NbCo5 (Cmmm, orthorhombic) / HISS / electronic density of states near the Fermi level (within about 0.4 eV) 0.338 states/eV per atom / near-E_F spin polarization -5.52 % / highest spin moment of any atom 2.116 μB
Ti3C2V (P63/mmc, hexagonal) / HSE / electronic density of states near the Fermi level (within about 0.4 eV) 0.488 states/eV per atom / elastic constant C11 184.3 GPa / elastic constant C12 338.9 GPa / elastic constant C13 59.52 GPa / elastic constant C33 332.3 GPa / elastic constant C44 41.71 GPa